DFT results

Crystal	Space group	Functional	Bulk modulus B$_0$ [GPa]
InAu$_2$Al$_2$P$_5$	No. 20	SevenNet-0 (machine-learned potential)	81
AgCd$_2$AlSe$_4$	No. 121	PET-MAD-S 1.6+D3(BJ) (machine-learned potential)	54
cesium hexafluorobromate (CsBrF$_6$)	No. 166	r2SCAN meta-GGA	14
FePb$_4$	No. 124	PET-OMat-S (machine-learned potential)	28